crystal, case, method, remark, result
"native oxide of Co metal (wurtzite CoO(0001) model, 5.7 bridging OH groups per nm²)", "reaction O-H* + Ru(tmm)(CO)3 → O-Ru(CO)3(tmm·H)* (Ru(tmm)(CO)3 = tricarbonyl(trimethylenemethane)ruthenium) at a full inhibitor layer of 3-hexyne (bound by hexyne + H* → C6H11*; 2.8 per nm²), less one molecule per cell,, in-plane cell area 1.40 nm², pressure of the gas 10 Pa", transition-state theory on r2SCAN+rVV10, "not checked against measurements; the product can fall back, so it assumes a further step that takes 1 s; with estimated vibrations", "log10 of the net turnover frequency in s⁻¹ at 150 °C, neglecting competing reactions -15.2; log10 of the net turnover frequency in s⁻¹ at 250 °C, neglecting competing reactions -14.9; log10 of the net turnover frequency in s⁻¹ at 350 °C, neglecting competing reactions -14.7"
clean TiN(100) surface, "reaction Ru(cymene)(chd) → Ru(chd)* + cymene* (Ru(cymene)(chd) = (1,3-cyclohexadiene)(p-cymene)ruthenium) at a full inhibitor layer of acetic acid (bound by AcOH → C2H3O2* + ½ H2; 5.6 per nm²), in-plane cell area 1.78 nm², pressure of the gas 10 Pa", transition-state theory on rev-vdW-DF2//r2SCAN+rVV10, "not checked against measurements; a surface atom is drawn up, over an unknown barrier; from a constrained structure, not a true saddle; its electronic state is in doubt; the inhibitors move aside, over an unknown barrier; with estimated vibrations", log10(k/s⁻¹) from the adsorbed state at 250 °C -48.7
"amorphous TiO2 with 4.1 OH per nm², carrying the product of O-H* + MoO2Br2 → O-MoO2Br* + HBr", "reaction MoO2Br* + H2 → MoHO2* + HBr, 1.46 nm² cell, gas at 10 Pa", transition-state theory on rev-vdW-DF2//r2SCAN+rVV10, not checked against measurements; one patch of a glass that a learned potential made; the precursor's own reaction is doubtful, "Arrhenius E_a of the reaction from the adsorbed state at 250 °C 1.18 eV; log10(k/s⁻¹) from the adsorbed state at 250 °C -1.7; log k_b (base 10, backward reaction, s⁻¹) at 250 °C 9.0; Arrhenius desorption energy E_des of the gaseous product, T = 250 °C 0.30 eV; common logarithm of k_des in s⁻¹ for the volatile product at 250 °C 12.1; log10 of the reactive sticking coefficient at 250 °C -14.3"
bare Cu(110), "reaction C4H9S* → C4H9* + S* at a full inhibitor layer of butanethiol (bound by BuSH → C4H9S* + ½ H2; 5.6 per nm²), 1.08 nm² cell", rev-vdW-DF2//r2SCAN+rVV10, r2SCAN+rVV10 missed its lab check on layers' densities and losses; other bonds change too, activation energy E_a 1.16 eV
"hydroxylated monoclinic ZrO2(-111), with 4.5 bridging OH per nm², carrying the product of Mo(PhEt)2 → Mo(PhEt)* + PhEt", "H2 adsorbed, 1.33 nm² cell", optB88-vdW//r2SCAN+rVV10, not checked against measurements; the precursor's own reaction is doubtful, "molecular adsorption energy, E(surface + molecule) − E(surface) − E(molecule) -0.21 eV"
"β-Si3N4(0001) with 6.0 OH and 6.0 NH per nm², carrying the product of O-H* + Ru(EtCp)(dmpd) → O-Ru(EtCp)* + Hdmpd", "reaction Ru(EtCp)* + H2 → RuH* + EtCpH, lateral cell area: 1.50 nm²", rev-vdW-DF2//r2SCAN+rVV10, not checked against measurements; a lower path may exist; includes a rearrangement of the surface; the reference surface relaxed to a lower form; the slab has a lower form, E_a from the adsorbed state 1.46 eV
"disordered RuO₂ layer on Ru(0001), with 3.8 OH per nm² (a model of ruthenium's native oxide)", "reaction Ru(EtCp)2 → C14H17Ru* + H* (by C-H scission; Ru(EtCp)2 = bis(ethylcyclopentadienyl)ruthenium) at a full inhibitor layer of acetylacetone (enol) (bound by Hacac + OH* → C5H7O2* + H2O; 2.5 per nm²), less one molecule per cell,, lateral cell area: 1.57 nm²", r2SCAN+rVV10, one patch of a glass that a learned potential made, reacting H···O separation at the transition state 1.17 Å; reacting C···H separation at the transition state 1.57 Å; reacting C···Ru separation at the transition state 2.14 Å
bare Ru(0001), "triethylaluminium adsorbed on a full inhibitor layer of butanethiol (bound by BuSH → C4H9S* + ½ H2; 5.7 per nm²), less one molecule per cell,, 1.57 nm² cell", r2SCAN+rVV10, not checked against measurements, "molecular adsorption energy, E(surface + molecule) − E(surface) − E(molecule) -0.57 eV"
distorted bare cubic TaN(100) surface, "(2,4-dimethylpentadienyl)(ethylcyclopentadienyl)ruthenium adsorbed, lateral cell area: 1.54 nm²", RPBE//r2SCAN+rVV10, not checked against measurements; crowded by its periodic images; its electronic state is in doubt; the adsorbed molecule has a nearly broken bond; the ideal slab's distortion is peculiar to this cell, "molecular adsorption energy, E(surface + molecule) − E(surface) − E(molecule) 0.32 eV"
"amorphous WO3 with 4.1 OH per nm² (a model of tungsten's native oxide), carrying the product of O-H* + RuCpEt(CO)2 → O-Ru(C5H5)(CO)2* + C2H6", "H2 adsorbed, lateral cell area: 1.46 nm²", rev-vdW-DF2//r2SCAN+rVV10, not checked against measurements; one patch of a glass that a learned potential made; the precursor's own reaction is doubtful, "molecular adsorption energy, E(surface + molecule) − E(surface) − E(molecule) -0.09 eV"
"Cu₂O(100) surface bearing 5.6 bridging OH groups per nm², representing the native oxide of copper", "reaction Si(nPr)(OMe)3 → Si(nPr)(OMe)2* + OMe* (with one of the surface's OH pulled off it and onto the Si in the product's settled form, so that the unit has no bond to the surface; Si(nPr)(OMe)3 = trimethoxy(propyl)silane), lateral cell area: 1.43 nm²", HSE06-D3(BJ)//r2SCAN+rVV10, "not checked against measurements; a product has no bond to the surface, and might desorb", "ΔE_rxn (separated reactants → adsorbed products, surface annealed) -1.29 eV"
"amorphous SiO₂ with a methylated surface, used as a model of SiOCH, having 2.8 Si-CH₃ and 1.4 OH per square nanometer", "bis(hexafluoroacetylacetonato)copper adsorbed, lateral cell area: 2.90 nm²", HSE06-D3(BJ)//r2SCAN+rVV10, not checked against measurements; one patch of a glass that a learned potential made; the slab may have a lower form, "molecular adsorption energy, E(surface + molecule) − E(surface) − E(molecule) -1.15 eV"
"Al₂O₃ (amorphous, bare surface)", "reaction [C6H6N]* + Ru(tmm)(CO)3 → [C6H6N]Ru(tmm)(CO)2* + CO (Ru(tmm)(CO)3 = tricarbonyl(trimethylenemethane)ruthenium) at a full inhibitor layer of aniline (bound by aniline → C6H6N* + H*; 2.7 per nm²), less one molecule per cell,, lateral cell area: 1.11 nm²", ωB97M-V//r2SCAN+rVV10, not checked against measurements; one patch of a glass that a learned potential made, "reaction energy to the adsorbed products, relative to the separated reactants 0.57 eV; overall energy change of reaction from isolated reactants to isolated products 0.96 eV"
pristine Ir(111), "full inhibitor layer of (dimethylamino)trimethylsilane (bound by SiMe3(NMe2) → SiC5H14N* + ½ H2), 1.59 nm² supercell, coverage of 1.9 molecules/nm²", r2SCAN+rVV10, this method missed its lab check on layers' densities and losses, mean ΔE_rxn per molecule -1.21 eV
bare W(110), "reaction Mo(NMe2)4 → C8H23MoN4* + H* (by C-H scission; Mo(NMe2)4 = tetrakis(dimethylamido)molybdenum) at a full inhibitor layer of aniline (bound by aniline → C6H6N* + ½ H2; 2.7 per nm²), less one molecule per cell,, 1.48 nm² cell", rev-vdW-DF2//r2SCAN+rVV10, not checked against measurements; an unconfirmed saddle; its electronic state is in doubt, E_a from the adsorbed state 0.64 eV
pristine Mo(110), "MoO2Cl2 adsorbed on a full inhibitor layer of benzaldehyde (bound by benzaldehyde → C7H5O* + ½ H2; 2.0 per nm²), lateral cell area: 1.54 nm²", r2SCAN+rVV10, -, smallest adsorbate–substrate Mo–Mo separation 2.86 Å
amorphous Ta2O5 with 4.7 OH per nm², "reaction O-[C5H13O2Si]* + MoCl5 → O-MoCl4* + [C5H13O2Si]Cl at a full inhibitor layer of trimethoxy(propyl)silane (bound by Si(nPr)(OMe)3 + H* → SiC5H13O2* + CH4O; 1.6 per nm²), less one molecule per cell,, 1.27 nm² cell, gas at 10 Pa", transition-state theory on rev-vdW-DF2//r2SCAN+rVV10, "not checked against measurements; a higher saddle may lie on the way; from a constrained structure, not a true saddle; one patch of a glass that a learned potential made; the slab has a lower form; with estimated vibrations", log10(k/s⁻¹) from the adsorbed state at 400 °C -9.5
Si(100)-(2×1) with one Si–NH₂ and one Si–H per dimer and all Si–NH₂ sites along the same edge of the row, "reaction Si-H* + Ru(tmm)(CO)3 → Si-Ru(CO)3(tmm·H)* (Ru(tmm)(CO)3 = tricarbonyl(trimethylenemethane)ruthenium) at a full inhibitor layer of butanethiol (bound by BuSH + NH2* → C4H9S* + NH3; 3.4 per nm²), less one molecule per cell,, lateral cell area: 1.18 nm²", r2SCAN+rVV10, not checked against measurements; its electronic state is in doubt, "transition-state energy referenced to the reactants at infinite separation 1.17 eV; E_a from the adsorbed state 1.78 eV; transition-state destabilization by the inhibitor (positive if raised), inhibited minus uninhibited surface at their respective best sites -0.09 eV"
clean NiAl(110) surface, "reaction MoOCl4 → MoCl4* + O*, lateral cell area: 0.92 nm²", optB88-vdW//r2SCAN+rVV10, not checked against measurements, "reaction energy to the adsorbed products, relative to the separated reactants -3.16 eV"
a-InGaZnO₄ slab with 6.9 surface OH per nm², "reaction O-H* + RuCp2 → O-Ru(C5H5)* + CpH (RuCp2 = bis(cyclopentadienyl)ruthenium), in-plane cell area 1.16 nm², pressure of the gas 10 Pa", transition-state theory on HSE06-D3(BJ)//r2SCAN+rVV10, r2SCAN+rVV10 missed its lab check on sticking probabilities; one patch of a glass that a learned potential made; the slab has a lower form; with estimated vibrations, log10(k/s⁻¹) from the adsorbed state at 250 °C -8.3
"amorphous MoO3 with 4.1 OH per nm² (a model of molybdenum's native oxide), carrying the product of O-H* + Ru(dmpd)2 → O-Ru(dmpd)* + Hdmpd", "H2 adsorbed, in-plane cell area 1.46 nm², pressure of the gas 10 Pa", transition-state theory on r2SCAN+rVV10, not checked against measurements; one patch of a glass that a learned potential made; the precursor's own reaction is doubtful, "lg θ_eq for molecular adsorption at 250 °C, with no reactions considered -7.9"
bare TiC(100), "Mo(CO)6 adsorbed, 1.21 nm² cell", transition-state theory on optB88-vdW//r2SCAN+rVV10, not checked against measurements, Arrhenius parameter E_a of molecular desorption at 250 °C 1.11 eV; log10(k_des/s⁻¹) for molecular desorption at 150 °C 6.8; log10(k_des/s⁻¹) for molecular desorption at 250 °C 9.4; log10(k_des/s⁻¹) for molecular desorption at 350 °C 11.1; log10(k_des/s⁻¹) for molecular desorption at 450 °C 12.3
"H/Si₀.₅Ge₀.₅(100)-(2×1) (two H per dimer, one on each atom)", "reaction Ge-H* + B2H6 → Ge-B2H5* + H2, lateral cell area: 1.22 nm²", HSE06-D3(BJ)//r2SCAN+rVV10, not checked against measurements; one random arrangement of the alloy; other bonds change too, "reaction energy to the adsorbed products, relative to the separated reactants -0.10 eV; overall energy change of reaction from isolated reactants to isolated products -0.04 eV; desorption energy E_des of the gas-phase product 0.07 eV"
wurtzite ZnO(0001) surface hydroxylated with 5.6 OH/nm² at bridging sites, "bis(ethylcyclopentadienyl)ruthenium adsorbed on a full inhibitor layer of aniline (bound by aniline + OH* → C6H6N* + H2O; 4.9 per nm²), in-plane cell area 1.44 nm², pressure of the gas 10 Pa", transition-state theory on rev-vdW-DF2//r2SCAN+rVV10, not checked against measurements; the polar slab has an unscreened field; with estimated vibrations, "lg θ_eq for molecular adsorption at 250 °C, with no reactions considered -8.6"
a-HfO₂ slab with 6.7 surface OH per nm², "trimethylindium adsorbed on a full inhibitor layer of butanethiol (bound by BuSH + OH* → C4H9S* + H2O; 3.3 per nm²), less one molecule per cell,, in-plane cell area 1.19 nm², pressure of the gas 10 Pa", transition-state theory on optB88-vdW//r2SCAN+rVV10, not checked against measurements; one patch of a glass that a learned potential made; with estimated vibrations, "lg θ_eq for molecular adsorption at 250 °C, with no reactions considered -4.3"
bare Co(0001), "reaction CoCp2 → C10H9Co* + H* (by C-H scission; CoCp2 = bis(cyclopentadienyl)cobalt) at a full inhibitor layer of acetic acid (bound by AcOH → C2H3O2* + ½ H2; 6.8 per nm²), less one molecule per cell,, 1.47 nm² cell, gas at 10 Pa", transition-state theory on optB88-vdW//r2SCAN+rVV10, "not checked against measurements; its electronic state is in doubt; the inhibitors move aside, over an unknown barrier; with estimated vibrations", Arrhenius E_a of the reaction from the adsorbed state at 250 °C 1.19 eV; log10(k/s⁻¹) from the adsorbed state at 250 °C -0.2
hydroxylated h-La₂O₃(0001) with 10.0 OH nm⁻², "reaction C6H6N* + H* → aniline at a full inhibitor layer of aniline (bound by aniline + OH* → C6H6N* + H2O; 3.3 per nm²), lateral cell area: 1.20 nm²", transition-state theory on optB88-vdW//r2SCAN+rVV10, "r2SCAN+rVV10 missed its lab check on layers' densities and losses; other bonds change too; the loss may only thin the layer; the slab has a lower form; the surface has many forms, and lower ones may exist", "log10 of the net turnover frequency in s⁻¹ at 150 °C, neglecting competing reactions 1.7; log10 of the net turnover frequency in s⁻¹ at 250 °C, neglecting competing reactions 4.9; log10 of the net turnover frequency in s⁻¹ at 350 °C, neglecting competing reactions 7.0; log10 of the net turnover frequency in s⁻¹ at 450 °C, neglecting competing reactions 8.4"
"GaN(0001), with OH on three in four of the top Ga atoms and H2O on the rest", "HfCl4 adsorbed, 1.05 nm² cell", r2SCAN+rVV10, not checked against measurements; includes a surface proton's move; the polar slab has an unscreened field; the slab has a lower form, "molecular adsorption energy, E(surface + molecule) − E(surface) − E(molecule) -2.13 eV"